Calculations on a (100) slab of tetragonal Sr₂TiSnO₆ (I4/m, tetragonal) (5.6 Å thick film) with PBEsol+U (remark: doubtful: it includes the strain energy of another functional's geometry) yield a specific surface energy of 1.18 J/m^2.
With r²SCAN, we obtain for tetragonal Sn₃Si (P4̄m2, tetragonal) an enthalpy of mixing ΔH_mix with respect to pure Fd3̄m silicon and Fd3̄m tin of 110.9 meV per atom.